Calculated properties

## Bi₆IrO₁₂ in R3̄
r2SCAN meta-GGA results
Λ at κ_cum/κL = 0.5 (r2SCAN phonon BTE, 300 K): 15.7 nm
four-phonon contribution to the total scattering rate of heat-carrying phonons at 300 K (BTE, r2SCAN): 13.0 %

## Cu2CdIn2Se5 in Cm
r2SCAN meta-GGA results
Λ at κ_cum/κL = 0.5 (r2SCAN phonon BTE, 300 K): 182.2 nm
four-phonon contribution to the total scattering rate of heat-carrying phonons at 300 K (BTE, r2SCAN): 21.1 %